First-principles data

SrPtP [P63/mmc]
functional: r²SCAN+rVV10, for the best-conducting or the mean polarisation
lowest plasmon excitation energy (polarization-averaged or polarized along the best-conducting direction): 3.45 eV

NaInS2 [R-3m]
functional: HSE
formation energy per atom: -1.0 eV per atom

Ra3Au2 [R-3]
functional: r²SCAN
volume: 42 Å³ per atom

lutetium oxyhydride [F-43m]
functional: r²SCAN, static, by perturbation theory
static powder d_eff: 3.47 pm/V
max. static d_eff (all polarizations parallel): 4.75 pm/V